Calculated properties

Within RPBE//rev-vdW-DF2, CH3CH2CH3 adsorbed on Ir(211) (remark: the same calculation in rev-vdW-DF2 missed its lab check) is found to have an adsorbate binding energy (negative = attractive) of 0.19 eV and a formation energy with CH$_4$(g) and H$_2$(g) as reference states of 1.79 eV.
Within RPBE//rev-vdW-DF2, C$_6$H$_6$ on the Si-terminated (110) surface of Mo$_5$Si$_3$ (remark: the same calculation in rev-vdW-DF2 missed its lab check) is found to have an adsorbate binding energy (negative = attractive) of 0.87 eV and a formation energy with CH$_4$(g) and H$_2$(g) as reference states of 7.86 eV.
Within r2SCAN+rVV10//rev-vdW-DF2, CH$_3$Cl on the (110) surface of molybdenum (remark: the same calculation in rev-vdW-DF2 missed its lab check) is found to have an adsorbate binding energy (negative = attractive) of -0.81 eV and an E$_{form}$ (ref. CH$_4$(g), HCl(g), H$_2$(g)) of 0.13 eV.
Within rev-vdW-DF2//r2SCAN+rVV10, Si$_2$Cl$_6$ adsorbed on hydroxylated monoclinic HfO$_2$(-111) with 2.3 × 10¹⁴ terminal and 2.3 × 10¹⁴ bridging OH per cm² (molecularly adsorbed at 0.76 per nm²) (remark: not checked against measurements; partly dissociated, with a bond stretched by over 18%; at best metastable, as a reacted form is lower in r2SCAN+rVV10) is found to have an electronic adsorption energy ΔE$_{ads}$, exothermic negative of -1.51 eV.
pyrrole adsorbed on bare Si(100), with buckled dimers (p(2×2)) (molecularly adsorbed at 0.85 per nm²) was studied in HSE06-D3//r2SCAN+rVV10 (remark: the same calculation in r2SCAN+rVV10 missed its lab check), where its electronic adsorption energy ΔE$_{ads}$, exothermic negative equals -1.86 eV.
pyridine adsorbed on bare GaN(10-10) (molecularly adsorbed at 1.01 per nm²) was studied in RPBE-D3//r2SCAN+rVV10 (remark: not checked against measurements), where its electronic adsorption energy ΔE$_{ads}$, exothermic negative equals -1.44 eV.
Within HSE06-D3//r2SCAN+rVV10, XeF$_2$/β-Si$_3$N$_4$(0001) with 6.0 OH and 6.0 NH per nm² (molecularly adsorbed at 0.67 per nm²) (remark: not checked against measurements; the surface is metastable, as it has a lower form; at best metastable, as a reacted form is lower in r2SCAN+rVV10) is found to have an electronic adsorption energy ΔE$_{ads}$, exothermic negative of -0.44 eV.
Within rev-vdW-DF2, Zr(MeCp)2Me(OMe) adsorbed on bare Cu(111) (molecularly adsorbed at 0.67 per nm²) (remark: the same calculation in r2SCAN+rVV10 missed its lab check) is found to have an electronic adsorption energy ΔE$_{ads}$, exothermic negative of -0.93 eV.
RuOF on Zn-precovered Ru(0001) (13.8 Zn/nm²) (lateral cell area: 1.02 nm²) was studied in optB88-vdW//rev-vdW-DF2 (remark: the same calculation in rev-vdW-DF2 missed its lab check on clean surfaces), where its adsorbate binding energy (negative = attractive) equals -5.60 eV and its adsorption energy relative to that on the clean surface (positive = destabilized) equals -0.70 eV.
Within HSE06-D3//r2SCAN+rVV10, MgCp2 adsorbed on bare Ge(100), with buckled dimers (p(2×2)) (molecularly adsorbed at 0.78 per nm²) (remark: the same calculation in r2SCAN+rVV10 missed its lab check; partly dissociated, with a bond stretched by over 18%) is found to have an electronic adsorption energy ΔE$_{ads}$, exothermic negative of -1.56 eV.
Within RPBE-D3//r2SCAN+rVV10, AlCl3 on the hydroxylated (0001) face of alpha-phase Al2O3 bearing 15.3 bridging OH nm⁻² (coverage 0.73 per nm², intact) (remark: not checked against measurements; counts from the monomer, though the vapour can be largely dimers) is found to have an electronic adsorption energy ΔE$_{ads}$, exothermic negative of -2.35 eV.
Pt(MeCp)(CH3)3 adsorbed on Pt(111) was studied in rev-vdW-DF2 (remark: this method missed its lab check), where its adsorbate binding energy (negative = attractive) equals -1.46 eV and its E$_f$ [reference phases: Pt(s), CH$_4$(g), H$_2$(g)] equals 8.32 eV.
iPrOH adsorbed on Si0.5Ge0.5(100), with OH on each dimer's Si and H on its Ge, on alternate sides of the row (coverage 0.82 per nm², intact) was studied in rev-vdW-DF2//r2SCAN+rVV10 (remark: not checked against measurements; one random arrangement of the alloy), where its electronic adsorption energy ΔE$_{ads}$, exothermic negative equals -0.75 eV.
Within optB88-vdW//rev-vdW-DF2, CH$_3$Br adsorbed on the N-terminated (10-11) surface of ε-TaN (remark: the same calculation in rev-vdW-DF2 missed its lab check) is found to have an adsorbate binding energy (negative = attractive) of -1.33 eV and an E$_{form}$ (ref. CH$_4$(g), HBr(g), H$_2$(g)) of -0.59 eV.
Within HSE06-D3//r2SCAN+rVV10, Mo(NMe2)4 adsorbed on α-cristobalite SiO2(101) with 4.9 single silanols per nm² (molecularly adsorbed at 0.61 per nm²) (remark: the same calculation in r2SCAN+rVV10 missed its lab check) is found to have an electronic adsorption energy ΔE$_{ads}$, exothermic negative of -0.98 eV.
adsorbed CHF$_3$ on bare Co(0001) (molecularly adsorbed at 1.19 per nm²) was studied in rev-vdW-DF2 (remark: the same calculation in r2SCAN+rVV10 missed its lab check), where its electronic adsorption energy ΔE$_{ads}$, exothermic negative equals -0.16 eV.
Within rev-vdW-DF2, AlCl3 adsorbed on bare TiC(100) (coverage 0.82 per nm², intact) (remark: the same calculation in r2SCAN+rVV10 missed its lab check; counts from the monomer, though the vapour can be largely dimers) is found to have an electronic adsorption energy ΔE$_{ads}$, exothermic negative of -2.33 eV.
Within r2SCAN+rVV10, HF adsorbed on AlN(10-10), with one F on each top Al and one H on each top N (coverage 1.08 per nm², intact) (remark: not checked against measurements) is found to have an electronic adsorption energy ΔE$_{ads}$, exothermic negative of -0.56 eV.
Within r2SCAN+rVV10, acetylacetone (enol) adsorbed on TiN(111), with a full layer of O in the places of the next N (molecularly adsorbed at 1.08 per nm²) (remark: not checked against measurements; an idealized termination; at best metastable, as a reacted form is lower in r2SCAN+rVV10; a bond of the surface opens) is found to have an electronic adsorption energy ΔE$_{ads}$, exothermic negative of -1.08 eV.
Within RPBE-D3//r2SCAN+rVV10, AlCl3 adsorbed on amorphous Ta2O5 with 4.7 OH per nm² (coverage 0.79 per nm², intact) (remark: not checked against measurements; partly dissociated, with a bond stretched by over 18%; one small patch, and a learned potential made the glass; counts from the monomer, though the vapour can be largely dimers; the surface is metastable, as it has a lower form) is found to have an electronic adsorption energy ΔE$_{ads}$, exothermic negative of -2.04 eV.
SiHF$_3$ adsorbate on Ru/Si-terminated RuSi(110) in the CsCl structure was studied in rev-vdW-DF2 (remark: this method missed its lab check; a pose with a barely broken bond is lower; some starts fell apart, so it may be short-lived), where its adsorbate binding energy (negative = attractive) equals -0.20 eV and its E$_{form}$ (ref. HF(g), SiH$_4$(g), H$_2$(g)) equals -4.11 eV.
Within RPBE, NH adsorbate on a clean CoSi$_2$(111) substrate ending in a Si/Co/Si trilayer (molecularly adsorbed at 0.91 per nm²) (remark: not checked against measurements; a bond of the surface opens) is found to have an electronic adsorption energy ΔE$_{ads}$, exothermic negative of -4.23 eV.
adsorbed Si$_3$H$_8$ on the Ni-terminated (100) surface of δ-Ni$_2$Si (axis convention b < a < c) was studied in r2SCAN+rVV10//rev-vdW-DF2 (remark: the same calculation in rev-vdW-DF2 missed its lab check; an adsorbate has partly split), where its adsorbate binding energy (negative = attractive) equals -3.94 eV and its formation energy with SiH$_4$(g) and H$_2$(g) as reference states equals -3.76 eV.
Within RPBE//rev-vdW-DF2, the Br adatom on the Al-terminated (110) surface of γ-TiAl (remark: the same calculation in rev-vdW-DF2 missed its lab check) is found to have an adsorbate binding energy (negative = attractive) of -2.73 eV and a formation energy with HBr(g) and H$_2$(g) as reference states of -1.14 eV.